First-principles data

When CrAg8 (I4/mmm) is calculated with GGA-PBEsol, the N(E) within ~0.2 eV of EF is 0.307 states/eV per atom, the spin polarisation near the Fermi level is -9.97 %, the shear modulus (VRH average) is 35.58 GPa, the Young's modulus (Voigt–Reuss–Hill average) is 96.89 GPa, the elastic constant C11 is 177.4 GPa and the elastic constant C12 is 68.26 GPa.
When ordered Sc0.5In0.25Ga0.25N (P2/m) (ε_biax = +1.6% in the (001) plane) is calculated with rev-vdW-DF2, the theoretical lowest direct bandgap is 1.815 eV.
We ran rev-vdW-DF2 on AsClTe (P63mc) and found that its hole effective mass (harmonic mean over directions) is 0.680 m_e, its shear modulus (VRH average) is 17.98 GPa, its Young's modulus (Voigt–Reuss–Hill average) is 44.91 GPa, its elastic constant C11 is 71.63 GPa and its elastic constant C12 is 22.43 GPa.
We ran GGA-PBEsol on MgNaN (Ama2) and found that its E_form is 0.0 eV per atom.
We ran GGA-PBEsol on CoCu5 (Cmmm) and found that its frequency of the lowest Γ-point optical mode (negative values denote imaginary frequencies) is 160.8 1/cm.
We ran SevenNet-l3i5 (machine-learned potential) on Cl4K2S (I4/mmm) and found that its frequency of the lowest Γ-point optical mode (negative values denote imaginary frequencies) is 34.79 1/cm.
We ran r²SCAN on W2TiC3 (I4/mmm) and found that its mass density is 12.09 g/cm³, its ⟨dNN⟩ is 2.114 angstrom, its a is 3.081 angstrom, its unit-cell edge length c is 13.07 angstrom and its W-site bond length averaged over the 6 nearest neighbours is 2.179 angstrom.
We ran r²SCAN on AsGa4N2P (P3m1) and found that its a is 3.554 angstrom, its unit-cell edge length c is 11.76 angstrom, its mass density is 5.330 g/cm³ and its ⟨dNN⟩ is 2.104 angstrom.
When BaLaCuSe3 (Cmcm) is calculated with GGA-PBEsol, the electron effective mass m* is 0.69 m_e.
We ran r²SCAN on CaCuLa2Sr (P4/mmm) and found that its ρ0λ along c is 21.59 10⁻¹⁶ Ω m².
We ran r²SCAN on Al2InN4Y (I-4) (ε_biax = +3% in the (001) plane) and found that its ΔE vs. the undeformed cell is 7.496 meV per atom and its mean in-plane stress σ∥ (positive = tensile) is 2.763 GPa.
When ordered Ge0.125Si0.875 (Pmm2) is calculated with M11, the theoretical bandgap is 5.0 eV.
When ordered CuGa0.5Al0.5Se2 (I-4) (under +3.6% shear between [110] and [001]) is calculated with PET-OMAD-S (machine-learned potential), the frequency of the lowest Γ-point optical mode (negative values denote imaginary frequencies) is 58.98 1/cm.
We ran GGA-PBEsol on CaMgNb2B8 (Immm) and found that its frequency of the lowest Γ-point optical mode (negative values denote imaginary frequencies) is 188.2 1/cm.
When ordered Cs0.5Rb0.5Br (R-3m) (external pressure of 3 GPa) is calculated with DFT-LDA, the mean atomic volume is 36 Å3/atom.
We ran SG4 on LaHfIr2 (P4/mmm) (remark: without LO-TO splitting) and found that its ω_max(Γ) is 177 1/cm.